Ba2 Fe3 O8 [P-1] / r2SCAN+U shifted to the HSE06 gap / long-wavelength limit of the optical refractive index n∞ 2.32 / high-frequency dielectric constant 5.36 / real part of the complex refractive index at 589 nm 2.57 / static electronic birefringence 0.493 / birefringence at 589 nm 0.706 / direct absorption edge (α = 1 μm⁻¹) 2.48 eV
Ce1 P2 Se6 Tl1 [P2_1/c] / r2SCAN+rVV10 / P 3p orbital occupancy per atom 3.0 / Se 4p orbital occupancy per atom 4.4 / barycentre of the filled part of the Se 4p band referenced to the valence band edge Ev -2.72 eV
La4YAg [P4/mmm] / DFT (r2SCAN) / spectral width of the hyperbolic regime 0.00 eV / interband ε2 averaged over 800–2500 nm 39
O4 Pd1 Sr2 [Pbam] / r2SCAN shifted to the HSE06 gap / long-wavelength limit of the optical refractive index n∞ 2.30 / high-frequency dielectric constant 5.28 / real part of the complex refractive index at 589 nm 2.48 / static electronic birefringence 0.266 / birefringence at 589 nm 0.332 / direct absorption edge (α = 1 μm⁻¹) 2.45 eV